Task: estimate the r²SCAN result for an iron atom occupying an aluminum lattice site (Fe_Al) in magnesium aluminum oxide spinel [Fd-3m, No. 227].
Answer: distance from the Fe atom to its nearest neighbour, O (charge +1) 1.90 Å, displacement of the Fe atom from the lattice site (charge +1) 0.00 Å, distance from the Fe atom to its nearest neighbour, O (charge -1) 2.08 Å and displacement of the Fe atom from the lattice site (charge -1) 0.00 Å